Calculations on In$_{4}$P$_{4}$SZn in R3m with r2SCAN+SOC yield a hole effective mass (harmonic mean over directions) of 0.231 mₑ.

With r²SCAN, we obtain for AlF$_{6}$Rh in R$\bar{3}$ (remark: doubtful) a hole effective mass (harmonic mean over directions) of 6.187 mₑ.